## AgMg2InSe4 in I-42m, Ag on Mg's site
r2SCAN+rVV10 with HSE06 band edges results
unpaired electrons (charge +1): 0.00
unpaired electrons (charge 0): 1
unpaired electrons (charge -1): 0.00

## Ba₂GeTe₂Se₂ in P2₁/m, No. 11, V(Te), on the 2e position, fractional coordinates 0.61, 0.25, 0.91
r2SCAN+rVV10 with HSE06 band edges results
remark: further charges may be stable
unpaired electrons (charge +1): 1
unpaired electrons (charge 0): 0.00

## lithium niobium oxide (Li₇NbO₆) in R3, No. 146, Nb(Li), Wyckoff site 3a, x = 0, y = 0, z = 0
r2SCAN with HSE06 band edges results
remark: The perfect crystal gains by a distortion that a defect or a carrier set off in another calculation, so it is probably unstable at 0 K, and these numbers are for the undistorted form
unpaired electrons (charge -2): 0.00

## Sr₃GeO₅ in P4/ncc, No. 130, Ni(Ge)
r2SCAN with HSE06 band edges results
remark: further charges may be stable
unpaired electrons (charge -1): 3
unpaired electrons (charge -2): 2
unpaired electrons (charge -3): 1

## T-YTaO4 in I41/a, interstitial Y
r2SCAN with HSE06 band edges results
remark: further charges may be stable
unpaired electrons (charge +3): 0.00
unpaired electrons (charge +2): 1
unpaired electrons (charge +1): 0.00
unpaired electrons (charge 0): 1

## wurtsalt ZnZrN₂ in P3m1, No. 156, Zrᵢ
r2SCAN with HSE06 band edges results
remark: further charges may be stable
unpaired electrons (charge +4): 0.00
unpaired electrons (charge +3): 1
unpaired electrons (charge +2): 0.00
unpaired electrons (charge +1): 1
unpaired electrons (charge -1): 1
unpaired electrons (charge -2): 0.00

## beta-InSe in P6₃/mmc, No. 194, P(Se)
r2SCAN+rVV10 with HSE06 band edges results
unpaired electrons (charge 0): 1
unpaired electrons (charge -1): 0.00

## Nb3Sb2Te5 in I-43m, Br on Te's site, site 12d at 0.25 0.5 0
r2SCAN with HSE06 band edges results
unpaired electrons (charge +1): 0.00
unpaired electrons (charge 0): 1

## gallium aluminum oxide (GaAl₃O₆) in P1̄, No. 2, Mg(Al), Wyckoff position 2i (0.32, 0.08, 0.68)
r2SCAN with HSE06 band edges results
remark: further charges may be stable
unpaired electrons (charge 0): 1
unpaired electrons (charge -1): 0.00

## copper indium hafnium sulfide (CuInHfS₄) in Imma, No. 74, Nb(Hf)
r2SCAN with HSE06 band edges results
unpaired electrons (charge +1): 0.00
unpaired electrons (charge 0): 1
unpaired electrons (charge -1): 2

## Ag₂HgGeTe₂S₂ in C2, No. 5, V(Ge)
r2SCAN+rVV10 with HSE06 band edges results
unpaired electrons (charge +2): 0.00
unpaired electrons (charge 0): 0.00
unpaired electrons (charge -1): 1

## BiB₂O₄F in P3₂, No. 145, V(B), Wyckoff site 3a, x = 0.02, y = 0.4, z = 0.45
r2SCAN with HSE06 band edges results
remark: further charges may be stable
unpaired electrons (charge +3): 0.00
unpaired electrons (charge +2): 1
unpaired electrons (charge +1): 2
unpaired electrons (charge -1): 0.00
unpaired electrons (charge -2): 1
unpaired electrons (charge -3): 0.00

## zinc beryllium oxide (Zn₂BeO₃) in Imm2, No. 44, vanadium replacing zinc
r2SCAN with HSE06 band edges results
remark: further charges may be stable
unpaired electrons (charge +3): 0.00
unpaired electrons (charge +2): 1
unpaired electrons (charge +1): 2

## CaGa4O7 in C2/c, Ga on Ca's site
r2SCAN with HSE06 band edges results
remark: further charges may be stable
unpaired electrons (charge +1): 0.00
unpaired electrons (charge 0): 1

## Ba₄MgSi₂N₆ in Fddd, No. 70, V(Si)
r2SCAN with HSE06 band edges results
unpaired electrons (charge +2): 0.00
unpaired electrons (charge +1): 1
unpaired electrons (charge -1): 1
unpaired electrons (charge -2): 0.00
unpaired electrons (charge -3): 1
unpaired electrons (charge -4): 0.00

## orthorhombic BaSi₂O₅, N(O), crystallographic site 4c, frac. coords. [0.34, 0.25, 0.04]
r2SCAN with HSE06 band edges results
remark: further charges may be stable
unpaired electrons (charge 0): 1
unpaired electrons (charge -1): 0.00

## Cd3Te2Se in Cc, V on Cd's site, site 4a at 0 0.08 0
r2SCAN+rVV10 with HSE06 band edges results
unpaired electrons (charge +1): 2
unpaired electrons (charge 0): 3

## chalcopyrite InAlAs₂, Sn(In)
r2SCAN+rVV10 with HSE06 band edges results
remark: further charges may be stable
unpaired electrons (charge +1): 0.00
unpaired electrons (charge 0): 1

## TiO2(B) in C2/m, Cl on O's site, site 4i at 0.13 0 0.5
r2SCAN with HSE06 band edges results
remark: further charges may be stable
unpaired electrons (charge +1): 0.00
unpaired electrons (charge 0): 1

## Zn₂Ge₂AsP₃ in C2, No. 5, V(P), Wyckoff site 2b, x = 0, y = 0.76, z = 0.5
r2SCAN with HSE06 band edges results
remark: further charges may be stable
unpaired electrons (charge 0): 1
unpaired electrons (charge -1): 0.00

## SiSeS in P21/c, N on S's site
r2SCAN+rVV10 with HSE06 band edges results
unpaired electrons (charge 0): 1
unpaired electrons (charge -1): 0.00

## SI₂O₆ in C2/c, No. 15, C(O), Wyckoff position 8f (0.02, 0.36, 0.15)
r2SCAN+rVV10 with HSE06 band edges results
remark: further charges may be stable
unpaired electrons (charge 0): 0.00
unpaired electrons (charge -1): 1
unpaired electrons (charge -2): 0.00

## TlVO(SO4)2 in P212121, interstitial Tl
r2SCAN with HSE06 band edges results
remark: further charges may be stable
unpaired electrons (charge +1): 0.00
unpaired electrons (charge 0): 1

## clinopyroxene CaZnGe2O6 in C2/c, Zn vacancy
r2SCAN with HSE06 band edges results
unpaired electrons (charge +3): 1
unpaired electrons (charge +2): 0.00
unpaired electrons (charge +1): 1
unpaired electrons (charge 0): 0.00
unpaired electrons (charge -1): 1
unpaired electrons (charge -2): 0.00